First-principles data

Compound  Symmetry  System  Method  Remark  Result
first transition state for cleavage of the Si-N bond in the silicon nitride cluster model Si(NH₂)₂F-NHSiH₃ by aqueous NH₂O⁻  -  3 further explicit waters, etchant at 1 mol/L, associative path; at this point: Si-O forms  ωB97M-V/SMD//B3LYP-D4  -  Wiberg bond index of the Si–N bond to the leaving group 0.78; IAO partial charge of the central Si 1.82 e; q_IAO(leaving N) -1.21 e; Si-O WBO (bond being formed) 0.11
gas-phase reaction AsFCl2 → AsCl2 + F  -  -  CCSD(T)//PBE0-D3(BJ)  -  BDE_298 431.9 kJ/mol
B in place of Si at the Σ = 5 (210) symmetric tilt grain boundary (tilt axis [001]) in fluorite NiSi₂  -  one solute atom per 1.30 nm²  r²SCAN  not checked against measurements; the fracture surfaces are metastable; the cut leaves faces that lie above the crystal's plain ones  ΔW_sep per solute atom (Rice-Wang), as-cleaved solute site, negative for embrittlement 0.80 eV; W_sep(segregated) − W_sep(clean), as-cleaved solute position 0.10 J/m²; E_seg^FS (substitutional in bulk NiSi₂ → as-cleaved surface site, negative = bound) -0.35 eV
amorphous SiO₂ film surface with an areal OH density of 4.1/nm²  -  reaction O-H* + Ru(EtCp)2 → O-Ru(EtCp)* + EtCpH (Ru(EtCp)2 = bis(ethylcyclopentadienyl)ruthenium) at a full inhibitor layer of pivalic acid (bound by tBuCOOH + OH* → C5H9O2* + H2O; 2.8 per nm²), less one molecule per cell,, 1.45 nm² cell, gas at 10 Pa  transition-state theory on optB88-vdW//r2SCAN+rVV10  not checked against measurements; one patch of a glass that a learned potential made; the separated products may be too high; the slab has a lower form; with estimated vibrations  EA (Arrhenius) for volatile product desorption at 250 °C 1.47 eV; log10[k_des(product) (s⁻¹)] at 250 °C 3.6
hydrogenated amorphous silicon, with 10% H (modelled as H12Si108)  -  one Ar atom, at one cell's bottleneck, in a ring of 12 Si atoms, centred 1.52 Å from the nearest atom of the undisturbed glass, closest contact Ar to H 2.39 Å  rev-vdW-DF2 on r2SCAN+rVV10 geometries  not checked against measurements; a learned potential made the glass; bonds of the glass change  Ea for permeation (highest transition state on the easiest route through the glass vs. the free gas) 4.33 eV; overall diffusion barrier along the optimal minimum-energy path (MEP) through the glass, referenced to the lowest-energy site 4.46 eV
gas-phase dissociation AlCl2(OMe) → AlCl2 + OCH3  -  -  ωB97M-V//ωB97X-D3(BJ)  not checked against measurements  bond dissociation energy at 0 K 4.84 eV
AlN  P6₃mc, No. 186  iron on the aluminum sublattice at a threading edge dislocation with b = 1/3⟨11-20⟩, Burgers vector 1/3⟨11-20⟩, line along [0001], glide plane (1-100), core structure: 4 ring, one defect per 10.0 Å of line  r²SCAN  not checked against measurements  +1/0 charge-state transition energy at the dislocation core, referenced to the bulk valence band edge 0.86 eV; 0/-1 charge-state transition energy at the dislocation core, referenced to the bulk valence band edge 1.98 eV; bulk defect level (+1/0) above Ev 0.34 eV; bulk defect level (0/-1) above Ev 3.10 eV
gas-phase reaction Sn(NMe2)4 → Sn(NMe2)3 + NMe2  -  -  a collision-limit estimate on r2SCAN-D4//PBE0-D3(BJ)  not checked against measurements  log10 of the upper limit to the high-pressure-limit rate constant (s⁻¹) at 200 °C 0.8; log10 of the upper limit to the high-pressure-limit rate constant (s⁻¹) at 300 °C 4.2; log10 of the upper limit to the high-pressure-limit rate constant (s⁻¹) at 400 °C 6.7
gas-phase reaction [Cd(NEt2)2]2 → 2 Cd(NEt2)2  -  -  ωB97M-V//PBE0-D3(BJ)  not checked against measurements  ΔH_diss at 298 K 147.0 kJ/mol; G(products) − G(reactants) at 298 K and 1 bar 77 kJ/mol; G(products) − G(reactants) at 500 K and 1 bar 30 kJ/mol; G(products) − G(reactants) at 700 K and 1 bar -16 kJ/mol
Al  Fm-3m  Si on Al's site  r2SCAN + defect scattering theory  -  dρ_0/dc (c → 0) 0.717 μΩ cm per at.%
gas-phase dissociation SrMe → Sr + CH3  -  -  PBE0-D3(BJ)//ωB97X-D3(BJ)  not checked against measurements  bond dissociation energy at 0 K 1.52 eV
Ru(cyclo[C(CHCH3)CHCHCHCH])(dmpd) adsorbed on Ru(10-11)  -  dmpd: 2,4-dimethylpentadienyl  r2SCAN+rVV10//rev-vdW-DF2  the same calculation in rev-vdW-DF2 missed its lab check; close to its periodic image, so may depend on the cell's size; some starts fell apart, so it may be short-lived  formation energy, ΔE_form, using solid Ru, CH₄ gas and H₂ gas as references 10.98 eV
m-HfO₂  -  As substituting for Hf (As_{Hf}), charge -1, atom: O with 1 As at 1.87 Å and 2 Hf at 2.11 to 2.12 Å, 1.9 Å from the defect  PBEsol ΔSCF on r2SCAN geometries  such values missed their lab check  O 1s BE shift referenced to the same crystallographic site in the pristine host 0.35 eV; O 1s core-level shift with respect to the site-averaged pristine bulk value 0.11 eV
SiC  P6₃mc, No. 186  4H polytype, in shear on (11-22) along [11-2-3], other stresses relaxed  RPBE  -  Cauchy shear stress at 33.2% shear strain 9.08 GPa; Cauchy shear stress at 35% shear strain 9.25 GPa
amorphous In-Ga-Zn oxide (In:Ga:Zn = 2:1:1)  -  In atom (bonded to 5 O; 3.42 Å from the defect) at interstitial H (charge +1; as a hydroxyl; nearest metals Ga at 2.5 Å, In at 2.6 Å, In at 2.6 Å, Zn at 2.8 Å and In at 2.9 Å)  LAK on r2SCAN geometries  such values missed their lab check, which had only other elements; a learned potential made the glass  ¹¹⁵In nuclear quadrupole coupling constant (C_Q) -174 MHz
the gas-phase dissociative electron attachment e⁻ + IF5 → IF4 + F⁻  -  -  CCSD(T)//ωB97X-D3(BJ)  not checked against measurements  thermodynamic threshold energy at 0 K 0.63 eV
(Zn, Ti)-codoped w-GaN with Zn on 8.33% and Ti on 8.33% of cation sites  -  stress-free, one quasi-random Ga40Zn4Ti4N48 cell  r2SCAN+rVV10  not checked against measurements  electromechanical coupling coefficient k_t² 2.1 %
Si substituting for one Ru atom at a depth of 2.1 Å in Al/Ru-terminated RuAl(110)  -  -  r2SCAN+rVV10 on rescaled rev-vdW-DF2 geometries  the same calculation in rev-vdW-DF2 missed its lab check on pure metals; the slab may have a lower magnetic state  ΔE_sub (Si from Si(s), Ru to Ru(s)) 0.04 eV; E_seg (vs. equivalent site 4.2 Å deep, negative when this site is preferred) -0.67 eV
dissociation of Al(CH₃CH(CH₂)CH₃)Cl* into Al(CH₃CH(CH₂)CH₃)* and Cl* on Al/Ir-terminated IrAl(110)  -  -  harmonic transition-state theory on RPBE//rev-vdW-DF2  -  log10 of the forward rate constant in s⁻¹ at 200 °C 9.8; log10 of the forward rate constant in s⁻¹ at 300 °C 10.2; log10 of the forward rate constant in s⁻¹ at 400 °C 10.6; log10 of the reverse rate constant in s⁻¹ at 300 °C, per site at unit coverages 11.0
amorphous Si3N4 with 4.3 NH2 and 4.3 NH per nm²  -  reaction N-H* + Hf(NO3)4 → N-Hf(NO3)3* + HNO3 at a full inhibitor layer of acetic acid (bound by AcOH + NH2* → C2H3O2* + NH3; 4.3 per nm²), less one molecule per cell,, 1.16 nm² cell  r2SCAN+rVV10  one patch of a glass that a learned potential made; the slab has a lower form  H–O distance of the forming or breaking bond in the activated complex 1.12 Å; Hf–N distance of the forming or breaking bond in the activated complex 2.21 Å; N–H distance of the forming or breaking bond in the activated complex 1.47 Å; shorter of the two Hf-O distances involved in the reaction at the transition state 2.38 Å; larger reactive Hf-O separation at the transition state 3.31 Å
clean tungsten (110) surface  -  reaction Mo(C6H6)2 → Mo(C6H6)* + C6H6* at a full inhibitor layer of acetic acid (bound by AcOH → C2H3O2* + ½ H2; 7.4 per nm²), 1.48 nm² cell, gas at 10 Pa  transition-state theory on optB88-vdW//r2SCAN+rVV10  not checked against measurements; a surface atom is drawn up, over an unknown barrier; from a constrained structure, not a true saddle; includes a rearrangement of the surface; its electronic state is in doubt; the inhibitors move aside, over an unknown barrier; with estimated vibrations  base-10 logarithm of the unimolecular rate constant from the adsorbed state in s⁻¹ at 250 °C -74.9
bilayer of H-MoSTe (S-Mo-Te from the bottom) on MoSe2 with its upper layer shifted 5/12 of the cell's long diagonal from AbA AcA stacking  -  sites lettered from the bottom, anions in capitals, strained to a common lattice, AbA BaB is at 1/3  r2SCAN+rVV10  not checked against measurements  energy relative to AbA BaB stacking 8.97 meV per unit cell; vertical distance between the nearest atomic planes of adjacent layers 3.211 Å; electrostatic potential jump from the vacuum below to the vacuum above 1447.8 mV
rock-salt TiN  Fm-3m  -  PBEsol + Boltzmann transport with electron-phonon scattering  the same calculation in r2SCAN missed its lab check on Hall coefficients for a constant mean free path  295 K ordinary Hall coeff. (low field, − for electrons, + for holes) -0.919 ×10⁻¹⁰ m³/C; lattice-scattering-limited Hall mobility at 295 K 6.7 cm² V⁻¹ s⁻¹
reaction AlCpI2* → AlI2* + (Cp)* on Al/Co-terminated CoAl(110)  -  -  harmonic transition-state theory on r2SCAN+rVV10//rev-vdW-DF2  the same calculation in rev-vdW-DF2 missed its lab check on barriers; a bond is so stretched that an adsorbate may be little more than its pieces; close to its periodic image, so may depend on the cell's size; the energy of spin polarization is rev-vdW-DF2's; the barrier may be far too high, as the path may not begin at the reactant's lowest pose; only an estimate, as no saddle converged; the slab's lower magnetic state isn't used  log10 of the forward rate constant in s⁻¹ at 200 °C 3.8; log10 of the forward rate constant in s⁻¹ at 300 °C 5.5; log10 of the forward rate constant in s⁻¹ at 400 °C 6.7